Calculated properties

At the ωB97M-V with measured sublimation enthalpies and rev-vdW-DF2's formation energy of the solid level, the reaction Cu(hfac)(vtms)(g) + [AlI3]2(g) + 2 H2(g) → CuAl(s) + Al(hfac)I2(g) + vtms(g) + 4 HI(g) (hfac: hexafluoroacetylacetonate, vtms: vinyltrimethylsilane, SiC5H12) (remark: this method missed its lab check) shows a ΔH_rxn(298 K) of 2.32 eV.

According to DFT (r2SCAN), H interstitial near the Si2N2O–Si(001) interface (0.1 Å into the amorphous Si2N2O from interface 2, bonded to 1 N at charge +1, bonded to 1 Si at charge -1) (remark: one site in one model; its depth differs with its charge; the same calculation in HSE06 missed its lab check) has a thermodynamic charge-state transition energy (+1/-1) from the top of the silicon valence band of 0.66 eV.